Task: estimate the LAK ΔSCF on r2SCAN geometries result for an O atom (of a hydroxyl; neighbours Zn at 2.19 Å (which has 4 O), In at 2.20 Å (5 O), In at 2.28 Å (6 O); H at 0.971 Å; 0.97 Å from the defect) at an O vacancy holding two H (charge +2; as one H on metal and a hydroxyl; the missing O was bonded to 1 In and 2 Ga; nearest metals Ga at 1.7 Å, In at 2.2 Å, Ga at 2.5 Å, Zn at 3.0 Å and Ga at 3.5 Å) in reduced-density amorphous InGaZnO₄ (ρ = 5.53 g cm⁻³) (remark: a learned potential made the glass; without the cell's charged background, about 0.2 eV higher per unit of positive charge).
Answer: ΔE_B(O 1s) with respect to the pristine-film O average 2.16 eV